Simulation summary

Within SevenNet-l3i5 (machine-learned potential), TaNiCu₂ (Pmmn, #59) is found to have a lowest zone-centre optic mode frequency (negative when imaginary) of 70.90 cm^-1.
Within GGA-PBEsol, SrMnNiGe2 (C2) is found to have a formation enthalpy of -0.4 eV per atom.
Ba4NiNbO8 (Cmmm) was studied in SevenNet-0 (machine-learned potential) (remark: without LO-TO splitting), where its highest-frequency Γ mode without LO–TO splitting equals 685 cm^-1.
Ir₂ZnAl (Pm3̄m, #221) was studied in GGA-PBEsol, where its ΔE relative to the Fm3̄m configuration equals -5.260 meV atom⁻¹.
Zr₂OsSi₂ (C2/m, #12) was studied in GGA-PBEsol, where its K_0 equals 180 GPa.
Zr₃N (P6₃22, #182) was studied in MN12-SX, where its computed band gap equals 0.0 eV.
Within GGA-PBEsol, IrO₃ (R3̄c, #167) (+2% (112̄0) biaxial strain) is found to have a cell volume per atom of 11 A^3/atom.
Within GGA-PBE, Sr₂Cr₃Ge₂ (Pmma, #51) is found to have a cell volume per atom of 23 A^3/atom.
Within LDA, MgSn₃ (Pm3̄m, #221) is found to have a cell volume per atom of 24 A^3/atom.
BaAg₄Sn (F4̄3m, #216) was studied in GGA-PBEsol, where its lowest zone-centre optic mode frequency (negative when imaginary) equals 53.08 cm^-1.
Rb₂PbBr₄ (C2/m, #12) was studied in r2SCAN+rVV10 (remark: doubtful: it includes the strain energy of another functional's geometry), where its formation enthalpy equals -1.8 eV per atom.
Zr₆AlGaP (P6̄, #174) was studied in r²SCAN, where its unit cell dimension a equals 7.515 Å, its c-axis lattice parameter equals 3.724 Å, its density equals 6.154 g/cm³ and its avg. NN distance r_NN equals 2.801 Å.